Calculated properties

rSCAN run on HfMo2N6Ti2Zr (Pm, No. 6) (remark: doubtful: it includes the strain energy of another functional's geometry) finished: alloy formation enthalpy from the Pm parent compounds ZrTiMoN3 and HfTiMoN3 = 0.859 meV per atom